First-principles data

amorphous Fe50Ta50 / DFT-r2SCAN (remark: a learned potential made the glass) / mass per unit volume: 13.2 g/cm3
amorphous Ti83Bi17 oxide / r2SCAN+rVV10 (remark: a learned potential made the glass) / mass per unit volume: 5.03 g/cm3
glassy Al20.2Ge14.7Si1.8O63.3 / r2SCAN+rVV10 (remark: a learned potential made the glass) / mass per unit volume: 3.79 g/cm3
glassy antimony-selenium (53 at.% Sb and 47 at.% Se) / r2SCAN+rVV10 (remark: a learned potential made the glass) / density (d): 5.519 g/cm3 / E: 22.483 GPa / mean number of nearest neighbours: 2.657 / mean bond distance: 2.722 angstrom / ΔE_form: -0.109 eV/atom
glassy La23.9Si13.4O62.7 / a learned potential / mass per unit volume: 5.138 g/cm3 / atomic number density ρ0: 65.871 atoms/nm³ / mean cationic coordination number: 6.108
glassy AsSe9 / r2SCAN+rVV10 (remark: a learned potential made the glass) / density (d): 4.225 g/cm3 / E: 12.438 GPa / mean number of nearest neighbours: 2.103 / mean bond distance: 2.377 angstrom / ΔE_form: 0.062 eV/atom
non-crystalline zirconium-copper (67 at.% Zr and 33 at.% Cu) / DFT-r2SCAN (remark: a learned potential made the glass) / density (d): 7.029 g/cm3 / mean number of nearest neighbours: 12.23 / mean bond distance: 3.016 angstrom / ΔE_form: -0.004 eV/atom
glassy germanium-arsenic-sulfur (10 at.% Ge, 32 at.% As and 58 at.% S) / r2SCAN+rVV10 (remark: a learned potential made the glass) / mass per unit volume: 3.05 g/cm3
non-crystalline magnesium-tungsten (55 at.% Mg and 45 at.% W) / DFT-r2SCAN (remark: a learned potential made the glass) / density (d): 8.208 g/cm3 / mean number of nearest neighbours: 12.34 / mean bond distance: 3.003 angstrom / ΔE_form: 0.392 eV/atom
glassy Ti20Ta8.4Al1.9Zr1.9O67.7 / r2SCAN+rVV10 (remark: a learned potential made the glass) / density (d): 5.178 g/cm3 / E: 117.328 GPa / mean cationic coordination number ⟨CN⟩: 5.602 / mean bond distance: 1.951 angstrom / ΔE_form: -3.224 eV/atom
amorphous LaScO3 / r2SCAN+rVV10 (remark: a learned potential made the glass) / mass per unit volume: 5.29 g/cm3
glassy Si20.8Al15.1O64.2 / a learned potential / mass per unit volume: 2.404 g/cm3 / atomic number density ρ0: 71.789 atoms/nm³ / mean cationic coordination number: 4.095
glassy germanium-antimony-tellurium (40 at.% Ge, 21 at.% Sb and 39 at.% Te) / r2SCAN+rVV10 (remark: a learned potential made the glass) / density (d): 5.600 g/cm3 / E: 29.978 GPa / mean number of nearest neighbours: 3.120 / mean bond distance: 2.711 angstrom / ΔE_form: 0.084 eV/atom
non-crystalline cobalt-boron-phosphorus (74 at.% Co, 20 at.% B and 6 at.% P) / DFT-r2SCAN (remark: a learned potential made the glass) / mass per unit volume: 8.13 g/cm3
glassy Zr21Hf12.3O66.7 / r2SCAN+rVV10 (remark: a learned potential made the glass) / density (d): 7.016 g/cm3 / E: 141.925 GPa / mean cationic coordination number ⟨CN⟩: 6.555 / mean bond distance: 2.127 angstrom / ΔE_form: -3.681 eV/atom
glassy In36.1Mg4.9O59 / r2SCAN+rVV10 (remark: a learned potential made the glass) / density (d): 6.601 g/cm3 / E: 115.857 GPa / mean cationic coordination number ⟨CN⟩: 5.545 / mean bond distance: 2.151 angstrom / ΔE_form: -1.891 eV/atom
glassy indium-germanium-tellurium (15 at.% In, 27 at.% Ge and 58 at.% Te) / r2SCAN+rVV10 (remark: a learned potential made the glass) / mass per unit volume: 5.60 g/cm3
amorphous Fe76B16Si8 / DFT-r2SCAN (remark: a learned potential made the glass) / mass per unit volume: 7.13 g/cm3
glassy Si16.8Y7.5Al7.2Ge4.3O64.2 / r2SCAN+rVV10 (remark: a learned potential made the glass) / density (d): 3.356 g/cm3 / E: 79.482 GPa / mean cationic coordination number ⟨CN⟩: 4.633 / mean bond distance: 1.876 angstrom / ΔE_form: -3.022 eV/atom
glassy Al32.1Na13.1O54.8 / r2SCAN+rVV10 (remark: a learned potential made the glass) / mass per unit volume: 2.75 g/cm3
glassy germanium-selenium (36 at.% Ge and 64 at.% Se) / r2SCAN+rVV10 (remark: a learned potential made the glass) / density (d): 4.201 g/cm3 / E: 17.426 GPa / mean number of nearest neighbours: 2.713 / mean bond distance: 2.386 angstrom / ΔE_form: -0.198 eV/atom
glassy Ca20Si20O60 / r2SCAN+rVV10 (remark: a learned potential made the glass) / density (d): 2.817 g/cm3 / E: 72.134 GPa / mean cationic coordination number ⟨CN⟩: 5.062 / mean bond distance: 2.085 angstrom / ΔE_form: -3.217 eV/atom
amorphous Al59Si22La19 oxide / r2SCAN+rVV10 (remark: a learned potential made the glass) / density (d): 3.652 g/cm3 / E: 94.574 GPa / mean cationic coordination number ⟨CN⟩: 4.771 / mean bond distance: 1.974 angstrom / ΔE_form: -3.280 eV/atom
glassy Sn15.9Ga11In5.7Zn5.3O62.1 / r2SCAN+rVV10 (remark: a learned potential made the glass) / mass per unit volume: 6.28 g/cm3